Calculated properties

With r²SCAN+rVV10, we obtain for C1 Ir1 Sr2 (space group Immm) an imaginary part of the dielectric constant due to interband transitions at 3 eV of 4.3 and an imaginary part of the dielectric constant due to interband transitions at 5 eV of 3.3.
Calculations on In2 Ni2 Y1 (space group P4/nmm) with r²SCAN yield a resistivity × MFP, worst axis of 20.9 ×10⁻¹⁶ Ω m².
Calculations on Ag2 Ca1 Cl6 Mg1 (space group R3) with r²SCAN yield an energy separation ΔE to the next valence band of 0.00 eV.
With r²SCAN, we obtain for Ga2 In3 Sn2 (space group C2/m) an imaginary part of the dielectric constant due to interband transitions at 0.5 eV of 138, an imaginary part of the dielectric constant due to interband transitions at 0.75 eV of 87, an imaginary part of the dielectric constant due to interband transitions at 1 eV of 73, an imaginary part of the dielectric constant due to interband transitions at 1.25 eV of 70, an imaginary part of the dielectric constant due to interband transitions at 1.5 eV of 58 and an imaginary part of the dielectric constant due to interband transitions at 2 eV of 27.